Calculated properties

MnTcF6 (manganese technetium fluoride) [#13] by r2SCAN with spin-orbit coupling => weak ferromagnetic component of the moment per magnetic ion 0.181 μB, magnetic canting angle θ 2.83 °